Computed values

compound	space group	functional	remark	density of states within about 0.2 eV of the Fermi level [states/eV per atom]
LaCuCoP2	I-4m2	r²SCAN	doubtful: it relaxed to a cell whose proportions differ from the given one's by over 8%	0.664